Calculated properties

At the HSE06 level, Be on Si's site next to N on C's site in 4H-SiC (P63mc) (4H polytype, charge 0, spin 1/2, on the hexagonal site of C and the hexagonal site of Si, about Cs symmetry, nucleus: Be with 2 C at 1.81 to 1.82 Å and 1 N at 1.89 Å, part of the defect, 2.22 Å from the atom with the most spin) shows a principal ⁹Be hyperfine coupling smallest in magnitude of 0.79 MHz, a ⁹Be hyperfine tensor principal value intermediate in absolute size of 5.68 MHz and a principal ⁹Be hyperfine coupling largest in magnitude of 5.88 MHz.

According to HSE06, the (Be<sub>B</sub>–Mg<sub>B</sub>) defect complex in c-boron nitride (charge -1, spin 1/2, about Cs symmetry, nucleus: Be with 4 N at 1.64 to 1.67 Å, part of the defect, 1.64 Å from the atom with the most spin) has a principal ⁹Be hyperfine coupling smallest in magnitude of 3.08 MHz, a ⁹Be hyperfine tensor principal value intermediate in absolute size of 5.26 MHz and a principal ⁹Be hyperfine coupling largest in magnitude of 6.91 MHz.